Simulation summary

amorphous HfO2 with 6.7 OH per nm², reaction O-[C3H7Cl2Si]* + HfCl4 → O-HfCl3* + [C3H7Cl2Si]Cl* at a full inhibitor layer of trichloro(propyl)silane (bound by Si(nPr)Cl3 + H* → SiC3H7Cl2* + HCl; 2.5 per nm²), less one molecule per cell,, 1.19 nm² cell | r2SCAN+rVV10 (remark: not checked against measurements; an unconfirmed saddle; one patch of a glass that a learned potential made) | ΔE‡ relative to the separated reactants -0.44 eV | barrier height measured from the adsorbed state 1.44 eV
clean (101̄0) surface of ruthenium, reaction MoO2Cl2 → MoO2Cl* + Cl* at a full inhibitor layer of aniline (bound by aniline → C6H6N* + ½ H2; 3.3 per nm²), 0.92 nm² surface unit cell | rev-vdW-DF2//r2SCAN+rVV10 (remark: not checked against measurements; an unconfirmed saddle; its electronic state is in doubt; r2SCAN+rVV10's magnetism here may be an artefact; the inhibitors move aside, over an unknown barrier) | ΔE‡ relative to the separated reactants -0.08 eV | barrier height measured from the adsorbed state 0.92 eV
clean (110) surface of tungsten, reaction C4H9S* + NH3 → BuSH + NH2* at a full inhibitor layer of butanethiol (bound by BuSH → C4H9S* + ½ H2; 6.1 per nm²), 1.48 nm² surface unit cell | RPBE//r2SCAN+rVV10 (remark: r2SCAN+rVV10 missed its lab check on layers' densities and losses) | ΔE‡ relative to the separated reactants 2.29 eV | reaction energy before product desorption, relative to the separated reactants 1.62 eV | ΔE_rxn (separated reactants → separated products) 0.15 eV | energy of desorption of the volatile product -1.46 eV